Computed values

[r²SCAN] B₃AlN₃As (No. 8) (remark: doubtful: the result may have an error that comes from the set-up or the analysis): mean distance between the B site and its first-shell neighbors = 1.682 Å
[AFQMC] RbKCaH₄ (No. 107): cohesive energy = 2.247 eV atom⁻¹
[r2SCAN+rVV10] GeSbTe3 (P21/m): lattice parameter along the a axis = 7.066 Å, b-axis lattice constant = 4.113 Å, c-axis length = 10.42 Å, ρ = 6.333 g/cm3, mean distance to the closest neighbouring atom = 2.874 Å, lattice angle β of the conventional cell = 90.84 deg
[PBEsol+DMFT] ZnCu₃O₄ (No. 221): largest persistent d-electron local moment in the paramagnet = 0.921 μB, maximum instantaneous local moment of a d shell = 0.962 μB
[WC] wakefieldite (yttrium orthovanadate) (remark: doubtful: it includes the strain energy of another functional's geometry): E_form = -3.06 eV atom⁻¹
[HSE06] Co₂IrSi₃ (No. 123): mean density of states in a window of roughly ±0.2 eV centred on EF = 0.259 states/eV per atom, Hill-averaged shear modulus GH = 76.18 GPa, Young's modulus E in the Hill approximation = 208.6 GPa, C11 = 362.4 GPa, C12 = 244.4 GPa, C13 = 163.2 GPa
[r2SCAN+rVV10] CaSnCl₄ (No. 12): me* = 0.87 m_e
[TPSS] CdHg4Se5 (Imm2) (remark: doubtful: it includes the strain energy of another functional's geometry): E_form = -0.26 eV atom⁻¹